When NiRhSb [#129] is calculated with DFT-r2SCAN, the density is 10.27 g cm⁻³, the crystal binding energy relative to isolated atoms is 4.51 eV/atom and the total DOS at the Fermi energy is 0.141 per eV per atom.